Calculated properties

Ir₃Ti₄W [I4/mmm] was studied in r2SCAN meta-GGA, where its real dielectric function ε1(633 nm) equals 18 and its imaginary part of the dielectric function at 633 nm equals 46.

Within r2SCAN meta-GGA, B₄MoNbW₂ [Amm2] is found to have a real dielectric function ε1(633 nm) of -4.5 and an imaginary part of the dielectric function at 633 nm of 17.